Calculated properties

When VMoN$_2$(11$\bar{2}$0) (P$\bar{6}$m2, #187) (film 6.9 angstroms in thickness) is calculated with DFT-r2SCAN, the surface energy is 2.63 J/m^2.
When a film with its surfaces parallel to the (100) planes of RhCo (~8 Å slab cut parallel to {0001} of the hexagonal parent structure, with Ru occupying the outermost Co sites) is calculated with DFT-PBEsol, the net magnetization is 0.43 Bohr magnetons per atom.
We ran DFT-PBEsol on CuAl$_7$ (P2/m, #10) and found that its lattice parameter a is 4.850 Å, its unit-cell parameter b is 2.840 Å and its unit-cell parameter c is 9.139 Å.
When a film with its surfaces parallel to the (010) planes of ordered ThSi$_{0.5}$Ge$_{0.5}$ (around 12 Å in thickness, indices relative to the ordered structure's axes, outermost Th exchanged for Sc) is calculated with DFT-PBEsol, the average nearest-neighbor distance ⟨d$_{NN}$⟩ is 2.808 Å, the vertical distance between the top and bottom atoms is 10.09 Å and the distance from a substituent to the closest unsubstituted atom of the slab is 2.696 Å.